First-principles data

* bcc W asymmetric Σ75 (3 -4 0)/(2 -11 10) GB, 52.2° misorientation, with interstitial O, ML-potential energy ranking 15 of 117 (1 = lowest energy), solute loading 0.66 atoms per nm²: r²SCAN (remark: not checked against measurements) impurity segregation energy from the most stable site in the tungsten bulk (negative if the impurity is bound) -2.65 eV